Within r2SCAN, MgRu in P4/nmm is found to have a heat of formation of 0.0 eV atom⁻¹. Within r2SCAN, the (11-20) Nb2Fe3Al surface in P6_3/mmc is found to have a γ_surf of 2.5 J/m2. Within r2SCAN+U+rVV10, FeZrF7 in P2_1/c is found to have a heat of formation of -3.4 eV atom⁻¹. MnCo2Al8 in Cmmm was studied in r2SCAN, where its net magnetic moment μ equals 0.3 Bohr magnetons per atom.